Simulation summary

1. the 180° domain wall on (010) in polar orthorhombic (Pca21) Hf0.986Si0.014O2, with the tetragonal pattern kept and the polar layers in register, one random arrangement of 216 sites: HSE06 on r2SCAN+rVV10 geometries (remark: not checked against measurements; the walls aren't all flat; a lower form on the path isn't counted) wall energy 284 mJ/m²
2. bare Cu(111) surface, bis(ethylcyclopentadienyl)ruthenium adsorbed on a full inhibitor layer of 1,3-dimethylimidazol-2-ylidene (bound by IMe → C5H7N2* + ½ H2; 3.4 per nm²), A = 1.48 nm² per cell: optB88-vdW//r2SCAN+rVV10 (remark: not checked against measurements) molecular adsorption energy (negative if bound) -0.86 eV
3. Sc/P co-doped tetragonal HfO₂ (P42/nmc) with 9.38% Sc and 9.38% P on the cation sites, stress-free, Hf₂₆Sc₃P₃O₆₄ SQS supercell, one configuration: HSE (remark: not checked against measurements; the tetragonal cell is distorted, and is tetragonal only on average) theoretical band gap (counting any defect levels) 6.06 eV
4. the gas-phase insertion SiH3N(CH3)2 + SiCl2 → CH3N(CH3)SiH2SiHCl2: ωB97X-D3(BJ) Hirshfeld charge on the less positive Si at the reaction site in the product 0.24 e, Hirshfeld charge on the more positive Si at the reaction site in the product 0.27 e
5. CH₂C(CH)C(CH₂)O* + O* → CH₂C(C)C(CH₂)O* + OH* on Ru(101̄1): r2SCAN+rVV10//rev-vdW-DF2 (remark: not checked against measurements) reaction energy (each species adsorbed separately) 0.10 eV
6. gaseous FeOCl⁺, quintet, cation of: chlorooxoiron: B2GP-PLYP-D3(BJ)//ωB97X-D3(BJ) (remark: spin-contaminated) electronic energy of the septet relative to the quintet 0.00 eV
7. the aqueous equilibrium [In(H2O)6]³⁺ + C2H8N2 ⇌ [In(C2H8N2)(H2O)4]³⁺ + 2 H2O, ligand, in any protonation state: ethylenediamine: LC-ωPBE-D3(BJ)/SMD//B3LYP-D4 with no outer waters (remark: the same calculation in ωB97M-V/SMD missed its lab check; the method's mean absolute error on like measurements is 8.8 log units) log10 of the binding constant at 25 °C 18.9
8. SiC in P6₃mc, Sn substituting for Si at the C-core basal-plane 30° Shockley partial, 4H polytype, Burgers vector 1/3⟨1-100⟩, line along ⟨11-20⟩, glide plane (0001), core structure: glide set, with its core atoms paired along the line, one defect per 12.3 Å of line: HSE06 on r2SCAN geometries (remark: not checked against measurements) most stable charge state (at the core, Fermi level at mid-gap) 0.00 e, most stable charge state (in the bulk, Fermi level at mid-gap) 0.00 e, transition level above the bulk valence band (0/-2, at the core) 2.23 eV
9. orthorhombic PbZrO₃, Y(Zr) defect, atoms exchanged with reservoirs of the pure elements: rev-vdW-DF2 with HSE06 band edges (remark: not checked against measurements) formation energy with Fermi level in mid gap 0.72 eV, most stable charge with Fermi level in mid gap -1 e
10. free pair of neutral oxygen and lanthanum atoms, lowest-lying state found, central collision (b = 0), energy in the centre-of-mass frame: scalar-relativistic MP2 (remark: not checked against measurements) distance of closest approach (at 1 eV) 1.344 Å, distance of closest approach (at 3 eV) 1.313 Å, distance of closest approach (at 10 eV) 1.232 Å, distance of closest approach (at 30 eV) 1.102 Å, distance of closest approach (at 100 eV) 0.911 Å, distance of closest approach (at 300 eV) 0.701 Å
11. an extra Li atom in amorphous GeO2, charge +1, mean over cells: RPA on r2SCAN's orbitals (remark: not checked against measurements; a learned potential made the glass; from 1 of 2 cells) change from r2SCAN in the barrier to migrate 10 Å from its lowest site 0.03 eV
12. clean NiAl(110), Cl atom (bonded to In, and to Al of the surface; one of 2 alike) of intact adsorbed InCl3, adsorbate coverage of 1.08 per nm²: RPBE ΔSCF on r2SCAN+rVV10 geometries (remark: not checked against measurements) core-level Cl 2p3/2 binding-energy shift (relative to Cl bonded to In in gaseous InCl3, after adding the adsorbate-free surface's work function) -2.90 eV
13. H-Ge(111) surface with each top Ge atom singly terminated, etch step (*Ge)3GeH + HCl(g) → (*Ge)3GeCl + H2(g) (HCl replacing H), simulation cell of 1.25 nm²: r2SCAN+rVV10 (remark: its k-points omit Γ, so the gap may be too wide) highest occupied level of the slab (before the step, relative to vacuum) -4.69 eV, lowest unoccupied level of the slab (before the step, relative to vacuum) -3.21 eV, highest occupied level of the slab (after the step, with any gaseous product gone, relative to vacuum) -4.99 eV
14. gas-phase dissociative electron attachment e⁻ + SnMe(NH2)2 → SnMe(NH2) + NH2⁻: CCSD(T)//ωB97X-D3(BJ) (remark: not checked against measurements) thermochemical threshold energy at 0 K 0.86 eV
15. free pair of neutral molybdenum and technetium atoms, lowest-lying state found, central collision (b = 0), energy in the centre-of-mass frame: scalar-relativistic CCSD(T) (remark: not checked against measurements) distance of closest approach (at 10 eV) 1.469 Å, distance of closest approach (at 30 eV) 1.318 Å, distance of closest approach (at 100 eV) 1.108 Å, distance of closest approach (at 300 eV) 0.903 Å, distance of closest approach (at 1000 eV) 0.675 Å, distance of closest approach (at 3000 eV) 0.4784 Å
16. reaction Ir(Me-amd)(CO)2* → Ir(CH3NC(CH3)NCH2)(CO)2* + H* on Ir(111), Me-amd: N,N'-dimethylacetamidinate: harmonic transition-state theory on rev-vdW-DF2 (remark: this method missed its lab check on barriers; the barrier may be too low, as DFT didn't follow the whole path) log10 of the forward rate constant in s⁻¹ (200 °C) 6.1, log10 of the forward rate constant in s⁻¹ (300 °C) 6.7, log10 of the forward rate constant in s⁻¹ (400 °C) 7.1, log10 of the backward rate constant in s⁻¹ (300 °C, per site at unit coverages) 4.9, log10 of the reaction probability per collision from the gas (300 °C) 0.0
17. methylated amorphous SiO2 (a model of SiOCH), with 2.8 Si-CH3 and 1.4 OH per nm², carrying the product of O-H* + RuCp2 → O-Ru(C5H5)* + CpH, H2 adsorbed, 1.45 nm² cell: r2SCAN+rVV10 (remark: one patch of a glass that a learned potential made; the slab may have a lower form) change in the cell's dipole moment on adsorption (positive if its positive end points outward) 0.04 e Å, zero-point correction to the adsorption energy 0.16 eV, harmonic entropy of adsorption (250 °C, 1 bar) -121 J/(mol K)
18. Se-substitutional Bi in freestanding ML 1T-PtSe₂: r2SCAN+rVV10 with spin–orbit coupling (remark: such values missed their lab check) transition level above valence band (+1/0) -0.01 eV, transition level below conduction band (+1/0) 1.40 eV, transition level relative to the vacuum level (+1/0) -5.76 eV, transition level above valence band (0/-1) 0.81 eV, transition level below conduction band (0/-1) 0.58 eV, transition level relative to the vacuum level (0/-1) -4.94 eV
19. gas-phase elimination of an atomic fluorine anion from SiFClBr₂⁻ to leave SiClBr₂: ωB97M-V//ωB97X-D3(BJ) (remark: not checked against measurements) dissociation energy at 0 K 4.14 eV
20. amorphous InGaZnO₄ cooled from the melt at 270 K/ps, O atom (of those within 4 Å) whose 1s level changes most at an O vacancy (charge +2): r2SCAN with half a core hole (remark: such values missed their lab check; a learned potential made the glass; some sites aren't minima in HSE06; some sites include a lasting rearrangement of the glass) shift of the centroid of the O K-edge absorption (relative to the same atom without the defect, mean over 16 sites) -0.06 eV, shift of the centroid of the O K-edge absorption (relative to the same atom without the defect, lowest of 16 sites) -0.62 eV, shift of the centroid of the O K-edge absorption (relative to the same atom without the defect, highest of 16 sites) 0.37 eV, scatter (1σ) of the shift of the centroid of the O K-edge absorption (over 16 sites) 0.25 eV, shift of the centroid of the O K-edge absorption (relative to the same atom without the defect, mean over the 3 sites where it's bonded to 1 In and 2 Ga) -0.15 eV, shift of the centroid of the O K-edge absorption (relative to the same atom without the defect, mean over the 4 sites where it's bonded to 1 In, 1 Ga and 2 Zn) -0.13 eV
21. polar orthorhombic (Pca21) Hf0.5Zr0.5O2 with Ga on 6.25% of the cation sites and compensating vacancies on 1.56% of the O sites, clamped to the polar phase's (111) plane at +1% biaxial strain, in its own lowest orientation, one quasi-random Hf15Zr15Ga2O63 cell: r2SCAN+rVV10 (remark: not checked against measurements) shortest edge of the pseudocubic cell 5.041 Å, middle edge of the pseudocubic cell 5.071 Å, longest edge of the pseudocubic cell 5.270 Å
22. a-In–Ga–Zn–O with cation ratio In:Ga:Zn = 1:4:1, Ga atom (neighbours O at 1.83, 1.88 and 1.95 Å; H at 1.57 and 1.98 Å; nearest metal Zn at 3.02 Å; 1.57 Å from the defect) at an O vacancy holding two H (charge 0; as two H on metals; the missing O was bonded to 3 Ga; nearest metals Ga at 1.8 Å, Ga at 2.0 Å, Ga at 2.4 Å, Ga at 2.8 Å and Zn at 3.2 Å): r²SCAN (remark: such values missed their lab check; a learned potential made the glass) quadrupole coupling C_Q of ⁷¹Ga -19.5 MHz, field-gradient asymmetry η 0.80
23. excess Al atom in non-crystalline Zn₂SiO₄, EF = E_CBM − Eg/2: r2SCAN+rVV10 on r2SCAN geometries (remark: not checked against measurements; a learned potential made the glass) most stable charge state 3 e
24. an O vacancy in amorphous Ga-Zn oxide (Ga:Zn = 1:2), mean over sites: HSE06 (relaxed in HSE06) (remark: a learned potential made the glass; not checked against measurements) lowest single-hop barrier (charge +2, the vacancy moves) 0.76 eV